First-principles data

Crystal & Space group & System & Functional & Remark & Result & measured \\
\hline
SiO2 & P6422 & +4.5% biaxial strain in the (0001) plane, other dimensions held & PET-OMat-S (machine-learned potential) & - & lowest Γ-point phonon frequency excluding acoustic modes (imaginary reported as negative) 124.5 cm^-1 & - \\
KCsH2F4 & I422, no. 97 & - & HSE06@PBE & - & theoretical lowest direct bandgap 8.619 eV & - \\
hexagonal hafnium diboride & - & at 16 GPa & MS2 & - & average DOS within approximately ±0.2 eV of the Fermi level 0.092 states/eV per atom & - \\
intermetallic NbCo2Al & P4/mmm, no. 123 & - & DFT (PBE) & - & cell volume per atom 12.8 Å3/atom & - \\
intermetallic Mn2Fe2PdNi3 & Pmmm, no. 47 & +1.5% uniaxial strain along [010] & DFT (PBE) & - & a-axis lattice constant 3.527 Å; unit-cell parameter b 3.832 Å; c-axis lattice parameter 7.416 Å; volumetric mass density 8.350 g/cc; nearest-neighbor distance averaged over all atoms 2.530 Å; min. Ni–1NN distance 2.492 Å & - \\
Mg3CoF8 (magnesium cobalt fluoride) & Cmmm, no. 65 & +2% biaxial strain in the (100) plane, other dimensions held & MACE-MPA-0 (machine-learned potential) & - & elastic strain energy 6.741 meV per atom; ⟨σ_∥⟩ (tension positive) 4.432 GPa & - \\
CrVO4 (chromium(III) vanadate) & P-421m, no. 113 & - & PBEsol+U & - & maximum local spin moment 2.786 Bohr magnetons & CrVO4 (Cmcm): ordered moment = 2.1 μB (for Cr, 4.2 K) \\
intermetallic Sc4CuAgAl2 & P4/mmm, no. 123 & -2% biaxial strain in the (001) plane & MACE-MPA-0 (machine-learned potential) & - & cell volume per atom 19.1 Å3/atom & - \\
WP2 (tungsten diphosphide) & C2/m, no. 12 & - & DFT (PBE) & - & average DOS within approximately ±0.2 eV of the Fermi level 0.273 states/eV per atom & - \\
Sr2HfZrO6 (strontium hafnium zirconium oxide) & I4/m, no. 87 & +1.6% biaxial strain in the (001) plane & MACE-MPA-0 (machine-learned potential) & - & cell volume per atom 14.5 Å3/atom & - \\
CrWHfN3 (chromium tungsten hafnium nitride) & P3m1, no. 156 & - & PET-OMat-S (machine-learned potential) & not the ground state & bulk modulus B_0 250 GPa & - \\
BiScSb2S6 & - & ultrathin sheet & hybrid DFT (HSE06) & doubtful & ionization energy 6.59 eV & - \\
CrPAs & C2/m & +4.5% shear strain between [010] and [001] & SevenNet-l3i5 (machine-learned potential) & - & elastic strain energy 4.957 meV per atom; σ_shear 2.473 GPa & - \\
WGe2SiO8 & Imm2, no. 44 & at 4 GPa & DFT (r2SCAN) & - & cell volume per atom 9.4 Å3/atom & - \\
GeBiSbS4 & R3m, no. 160 & -1% biaxial strain in the (0001) plane & rev-vdW-DF2 & doubtful: the gap is so narrow that the bands may be inverted & conduction-band effective mass 0.73 m₀ & - \\
In4P2AsSb & Pmm2 & - & LAK & - & theoretical VBM–CBM gap 0.60 eV & - \\